First-principles data

| compound | symmetry | case | theory | result |
|---|---|---|---|---|
| Ba$_{2}$Cd(HPO$_{4}$)$_{2}$(H$_{2}$PO$_{4}$)$_{2}$ | P2$_{1}$/c, no. 14 | (011) surface plane, BaHO$_{2}$ termination above HO, from the bulk band edges | r²SCAN | ionization potential (IP) 6.9 eV |
| cadmium zinc telluride (Cd$_{2}$ZnTe$_{3}$) | Cc, no. 9 | Cd antisite on the Zn site (CdZn), defect formation energy minimized over growth conditions | r2SCAN+rVV10 with HSE06 band edges | ΔH$_{f}$ (E$_{F}$ = E$_{VBM}$ + E$_{g}$/2) 0.04 eV |